Computed values

At the r²SCAN level, a thin (001)-oriented layer of Pd1 Sr2 (slab thickness of about 10 Å) shows an electronic density of states near the Fermi level (within about 0.2 eV) of 0.693 states/eV per atom.